DFT results

r2SCAN+rVV10 gives Ba2 Bi1 Cd1 O6 [No. 225] a mass density of 7.55 g/cm³, an energy relative to competing phases of 64 meV atom⁻¹, a cohesive energy of the solid of 4.45 eV/atom and an electronic density of states at the Fermi level N(EF) of 0.30 per eV per atom. HSE06 predicts that Ba1 Hf1 P2 [No. 166] has an average volume per atom of 24.5 A^3/atom.